First-principles data

Calculations on Ti5Sn3O (P63/mcm) with r2SCAN with the coupling to phonons yield a r2SCAN Sommerfeld coefficient of 15.71 mJ/(mol K²).
With r2SCAN with the coupling to phonons, we obtain for CaCuAs2 (Pnma) a r2SCAN Sommerfeld coefficient of 7.41 mJ/(mol K²).
Calculations on Y2SbSe (Pmmn) with r2SCAN with the coupling to phonons yield a r2SCAN Sommerfeld coefficient of 4.73 mJ/(mol K²).
Calculations on Sc2Mg2Ag (I4/mmm) with r2SCAN with the coupling to phonons yield a r2SCAN Sommerfeld coefficient of 10.51 mJ/(mol K²).
Calculations on HfZr5N6 (C2/m) with r2SCAN with the coupling to phonons yield a r2SCAN Sommerfeld coefficient of 16.34 mJ/(mol K²).
With r2SCAN with the coupling to phonons, we obtain for Li4ScPd3 (Immm) a r2SCAN Sommerfeld coefficient of 7.38 mJ/(mol K²).
With r2SCAN with the coupling to phonons, we obtain for Mg6Al7 (R-3m) a r2SCAN Sommerfeld coefficient of 15.36 mJ/(mol K²).
Calculations on La3B2N4 (Immm) with r2SCAN with the coupling to phonons yield a r2SCAN Sommerfeld coefficient of 2.97 mJ/(mol K²).
With r2SCAN with the coupling to phonons, we obtain for NdThSb2 (I41/amd) a r2SCAN Sommerfeld coefficient of 5.24 mJ/(mol K²).
Calculations on PrMg5 (P6/mmm) with r2SCAN with the coupling to phonons yield a r2SCAN Sommerfeld coefficient of 14.53 mJ/(mol K²).
With r2SCAN with the coupling to phonons, we obtain for Y3As2Te (P-3m1) a r2SCAN Sommerfeld coefficient of 3.81 mJ/(mol K²).
With r2SCAN with the coupling to phonons, we obtain for LiOsGe4 (I4/mcm) a r2SCAN Sommerfeld coefficient of 7.16 mJ/(mol K²).